DFT results

compound, case, functional, remark, result
amorphous InGaZnO₄ (a-InGaZnO₄), "Zn atom (neighbours O at 1.89, 2.06, 2.07, 2.07 and 2.31 Å; nearest metal In at 2.98 Å; 3.09 Å from the defect) at interstitial H (charge +1; as a hydroxyl; nearest metals Zn at 2.3 Å, In at 2.5 Å, Zn at 2.6 Å, Ga at 2.6 Å and Zn at 2.8 Å)", LAK on r²SCAN geometries, such values missed their lab check; a learned potential made the glass, quadrupole coupling C_Q of ⁶⁷Zn -17.1 MHz; field-gradient asymmetry η 0.34
amorphous In-Zn oxide (In:Zn = 1:3), "Zn atom (bonded to 4 O; 2.88 Å from the defect) at interstitial H (charge -1; as H on metal; nearest metals Zn at 1.7 Å, Zn at 1.7 Å, Zn at 2.9 Å, In at 2.9 Å and Zn at 3.1 Å)", HSE06 on r²SCAN geometries, such values missed their lab check; a learned potential made the glass; usually not the lowest form at this charge, quadrupole coupling C_Q of ⁶⁷Zn -20.3 MHz
amorphous oxide of In and Zn in the atomic ratio 1:5, "Zn atom (bonded to 4 O; 3.43 Å from the defect) (the higher in coupling of 2 such) at an O vacancy holding two H (charge 0; as two H on metals; the missing O was bonded to 3 In; nearest metals In at 2.0 Å, In at 2.3 Å, In at 2.8 Å, Zn at 3.5 Å and Zn at 3.6 Å)", HSE06 on r²SCAN geometries, such values missed their lab check; a learned potential made the glass, quadrupole coupling C_Q of ⁶⁷Zn 33.8 MHz
amorphous In-Ga-Zn oxide (In:Ga:Zn = 1:3:6), "Zn atom (bonded to 4 O at 1.90 to 2.03 Å), defect-free, quenched sample 1", HSE06 on r²SCAN geometries, such values missed their lab check; a learned potential made the glass, quadrupole coupling C_Q of ⁶⁷Zn -13.0 MHz
a-In–Ga–Zn–O with cation ratio In:Ga:Zn = 1:1:4, "Zn atom (bonded to 6 O at 2.03 to 2.44 Å), pristine, quenched model 3", r²SCAN with semicore states, such values missed their lab check; a learned potential made the glass, quadrupole coupling C_Q of ⁶⁷Zn 16.6 MHz